First-principles data

amorphous In-Zn oxide (In:Zn = 2:1), In atom (bonded to 5 O at 2.08 to 2.29 Å), defect-free, quenched sample 4 | r²SCAN with semicore states (remark: such values missed their lab check, which had only other elements; a learned potential made the glass) | quadrupole coupling C_Q of ¹¹⁵In: -301 MHz